First-principles data

Q: What does r2SCAN+rVV10 give for LaGeTe3 (space group P2_1/c)?
A: The magnitude of the Ge quadrupole coupling constant is 23.3 MHz and the highest-frequency Ge NQR line is 3.82 MHz.

Task: estimate the r2SCAN+rVV10 result for HfVAt6 (space group P-31m).
Answer: magnitude of the V quadrupole coupling constant 0.402 MHz, highest-frequency V NQR line 0.086 MHz, astatine electric field gradient (V_zz) -60.0 ×10²¹ V/m² and asymmetry parameter of the electric field gradient at At 0.61

Task: estimate the DFT (r2SCAN) result for La2CoRuSi2 (space group P-4m2).
Answer: magnitude of the Co quadrupole coupling constant 53.4 MHz, highest-frequency Co NQR line 11.5 MHz, ruthenium electric field gradient (V_zz) -1.12 ×10²¹ V/m², asymmetry parameter of the electric field gradient at Ru 0.00, magnitude of the Ru quadrupole coupling constant 12.4 MHz and highest-frequency Ru NQR line 3.73 MHz

Task: estimate the r2SCAN+rVV10 result for BiGeTe3 (space group P2_1/m).
Answer: magnitude of the Ge quadrupole coupling constant 6.62 MHz

Q: What does DFT (r2SCAN) give for Ag6ZnIn (space group P4/mmm)?
A: The magnitude of the In quadrupole coupling constant is 55.7 MHz and the highest-frequency In NQR line is 9.28 MHz.

Q: What does r2SCAN+rVV10 give for C4H10BClN2O (space group P-1)?
A: The magnitude of the O quadrupole coupling constant is 15.6 MHz, the highest-frequency O NQR line is 4.15 MHz, the chlorine electric field gradient (V_zz) is 34.7 ×10²¹ V/m², the asymmetry parameter of the electric field gradient at Cl is 0.00, the magnitude of the Cl quadrupole coupling constant is 68.5 MHz and the highest-frequency Cl NQR line is 34.2 MHz.

Q: What does DFT (r2SCAN) give for Zr3Ir2PdZnAl2 (space group Amm2)?
A: The magnitude of the Zn quadrupole coupling constant is 8.03 MHz, the highest-frequency Zn NQR line is 2.38 MHz, the aluminum electric field gradient (V_zz) is 1.10 ×10²¹ V/m², the asymmetry parameter of the electric field gradient at Al is 0.35, the magnitude of the Al quadrupole coupling constant is 3.91 MHz and the highest-frequency Al NQR line is 1.15 MHz.

Q: What does r2SCAN+U give for KMnPaO5 (space group C2/c)?
A: The magnitude of the Mn quadrupole coupling constant is 13.5 MHz and the highest-frequency Mn NQR line is 3.85 MHz.